Calculated properties

## Rb3AuI2 (#139), (100) surface, 7.6 Å film
SOGGA results
ionization potential: 4.6 eV